Simulation summary

Formula & Case & Theory & Remark & Result \\
\hline
a-InGaZnO$_{4}$ model prepared by cooling at 270 K/ps & In atom (bonded to 6 O; 3.98 Å from the defect) at interstitial H (charge -1; as H on metal; nearest metals Zn at 1.6 Å, Zn at 2.0 Å, In at 2.7 Å, Ga at 2.8 Å and Zn at 3.1 Å) & r2SCAN meta-GGA & such values missed their lab check, which had only other elements; a learned potential made the glass; usually not the lowest form at this charge; includes a lasting rearrangement of the glass & ¹¹⁵In quadrupolar coupling constant C_Q -149 MHz; quadrupole asymmetry parameter η 0.31 \\
amorphous In-Ga-Zn oxide (In:Ga:Zn = 10:1:1) & In atom (bonded to 5 O at 1.99 to 2.26 Å), defect-free, quenched sample 4 & r2SCAN meta-GGA & such values missed their lab check, which had only other elements; a learned potential made the glass & ¹¹⁵In quadrupolar coupling constant C_Q -262 MHz; quadrupole asymmetry parameter η 0.12 \\
a-In–Ga–Zn–O with cation ratio In:Ga:Zn = 4:1:1 & In atom (bonded to 6 O; 2.48 Å from the defect) at interstitial H (charge -1; as H on metal; nearest metals Zn at 1.7 Å, In at 2.3 Å, In at 2.4 Å, In at 2.5 Å and In at 3.0 Å) & HSE06 on r2SCAN geometries & such values missed their lab check, which had only other elements; a learned potential made the glass; usually not the lowest form at this charge; includes a lasting rearrangement of the glass & ¹¹⁵In quadrupolar coupling constant C_Q 205 MHz \\
a-In–Ga–Zn–O with cation ratio In:Ga:Zn = 2:1:1 & In atom (with a share of the trapped electrons; neighbours O at 2.07, 2.10 and 2.11 Å; nearest metal In at 2.86 Å; 4.0 Å from the defect) at an O vacancy holding one H (charge -1; as H on metal; the missing O was bonded to 1 In and 2 Ga; nearest metals Ga at 1.9 Å, In at 2.0 Å, Ga at 2.7 Å, Zn at 3.1 Å and Zn at 3.3 Å) & LAK on r2SCAN geometries & such values missed their lab check, which had only other elements; a learned potential made the glass; it may ionize in a larger cell; metals trap two of the electrons, and in HSE06 such forms are almost never as stable as charge +1 & ¹¹⁵In quadrupolar coupling constant C_Q 215 MHz; quadrupole asymmetry parameter η 0.60 \\
In-Ga-O in the amorphous phase (In:Ga at. ratio 3:1) & In atom (bonded to 6 O; 3.08 Å from the defect) at interstitial H (charge -1; as a hydroxyl; nearest metals In at 2.6 Å, Ga at 2.6 Å, In at 2.8 Å, In at 2.8 Å and In at 3.1 Å) & r2SCAN meta-GGA & such values missed their lab check, which had only other elements; a learned potential made the glass; it may ionize in a larger cell; metals trap two of the electrons, and in HSE06 such forms are almost never as stable as charge +1; includes a lasting rearrangement of the glass & ¹¹⁵In quadrupolar coupling constant C_Q 116 MHz; quadrupole asymmetry parameter η 0.80 \\
In-Ga-O in the amorphous phase (In:Ga at. ratio 2:1) & In atom (bonded to 5 O; to 6 O without the defect; 3.17 Å from the defect) at interstitial H (charge -1; as a hydroxyl; nearest metals In at 2.5 Å, Ga at 2.5 Å, In at 2.6 Å, In at 2.6 Å and In at 2.9 Å) & LAK on r2SCAN geometries & such values missed their lab check, which had only other elements; a learned potential made the glass; it may ionize in a larger cell; metals trap two of the electrons, and in HSE06 such forms are almost never as stable as charge +1; includes a lasting rearrangement of the glass & ¹¹⁵In quadrupolar coupling constant C_Q 195 MHz \\
a-In–Ga–Zn–O with cation ratio In:Ga:Zn = 5:1:6 & In atom (bonded to 5 O; 3.97 Å from the defect) at an O vacancy holding one H (charge +1; as H on metal; the missing O was bonded to 3 In; nearest metals In at 2.1 Å, In at 2.3 Å, In at 2.6 Å, In at 2.9 Å and In at 3.3 Å) & LAK on r2SCAN geometries & such values missed their lab check, which had only other elements; a learned potential made the glass & ¹¹⁵In quadrupolar coupling constant C_Q 156 MHz \\
a-In–Ga–Zn–O with cation ratio In:Ga:Zn = 1:1:4 & In atom (bonded to 5 O; to 6 O without the defect; 2.39 Å from the defect) at an O vacancy holding one H (charge +1; as H on metal; the missing O was bonded to 1 In and 3 Zn; nearest metals Zn at 1.9 Å, Zn at 1.9 Å, Zn at 1.9 Å, In at 2.4 Å and Zn at 3.4 Å) & r2SCAN meta-GGA & such values missed their lab check, which had only other elements; a learned potential made the glass & ¹¹⁵In quadrupolar coupling constant C_Q -395 MHz; quadrupole asymmetry parameter η 0.57 \\
amorphous In2O3 & In atom (bonded to 5 O; to 6 O without the defect; 2.74 Å from the defect) at an O vacancy (charge +2; the missing O was bonded to 4 In; nearest metals In at 2.1 Å, In at 2.2 Å, In at 2.3 Å, In at 2.7 Å and In at 3.5 Å) & HSE06 on r2SCAN geometries & such values missed their lab check, which had only other elements; a learned potential made the glass; the structure isn't a minimum in HSE06; includes a lasting rearrangement of the glass & ¹¹⁵In quadrupolar coupling constant C_Q 252 MHz \\
In-Zn-O in the amorphous phase (In:Zn at. ratio 1:1) & In atom (bonded to 5 O; 2.56 Å from the defect) at an O vacancy (charge +2; the missing O was bonded to 4 In; nearest metals In at 2.1 Å, In at 2.3 Å, In at 2.3 Å, In at 2.6 Å and Zn at 3.0 Å) & HSE06 on r2SCAN geometries & such values missed their lab check, which had only other elements; a learned potential made the glass & ¹¹⁵In quadrupolar coupling constant C_Q 311 MHz \\
amorphous In-Zn oxide (In:Zn = 1:3) & In atom (bonded to 5 O at 2.08 to 2.27 Å), defect-free, quenched sample 4 & r2SCAN with semicore states & such values missed their lab check, which had only other elements; a learned potential made the glass & ¹¹⁵In quadrupolar coupling constant C_Q -71 MHz \\
a-In–Ga–Zn–O with cation ratio In:Ga:Zn = 3:1:2 & In atom (bonded to 6 O; 2.62 Å from the defect) at interstitial H (charge +1; as a hydroxyl; nearest metals Zn at 2.3 Å, Zn at 2.5 Å, Zn at 2.5 Å, In at 2.6 Å and In at 2.7 Å) & r2SCAN meta-GGA & such values missed their lab check, which had only other elements; a learned potential made the glass & ¹¹⁵In quadrupolar coupling constant C_Q -133 MHz; quadrupole asymmetry parameter η 0.88 \\
amorphous In-Ga-Zn oxide (In:Ga:Zn = 2:1:2) & In atom (with a share of the trapped electrons; neighbours O at 2.13, 2.17, 2.24 and 2.41 Å; nearest metal Zn at 2.53 Å; 2.88 Å from the defect) at interstitial H (charge -1; as a hydroxyl; nearest metals Zn at 2.6 Å, In at 2.7 Å, In at 2.7 Å, Zn at 2.9 Å and In at 2.9 Å) & r2SCAN meta-GGA & such values missed their lab check, which had only other elements; a learned potential made the glass; it may ionize in a larger cell; metals trap two of the electrons, and in HSE06 such forms are almost never as stable as charge +1 & ¹¹⁵In quadrupolar coupling constant C_Q -301 MHz; quadrupole asymmetry parameter η 0.12 \\